Calculated properties

interstitial-type N defect near the boundary of non-crystalline Al2O3 on non-crystalline InGaZn4O7, in a-InGaZn4O7, 1.7 Å from interface 1, nearest neighbours 1 Al + 2 O (q = +3) and 1 O + 3 Zn (q = -1)
functional: HISS
remark: one site in one model; not converged with the cell's size; its depth differs with its charge; the same calculation in HSE06 missed its lab check
transition level above valence band of amorphous InGaZn4O7 (+3/+2): 1.65 eV

Zn on Hf's site near the interface of amorphous HfO2 on amorphous InGaZn4O7, 5.9 Å into the amorphous HfO2 from interface 1, at a site bonded to 6 O
functional: TASK
remark: one site in one model; a metastable level in HSE06; the same calculation in HSE06 missed its lab check
transition level above valence band of amorphous InGaZn4O7 (-1/-2): 0.42 eV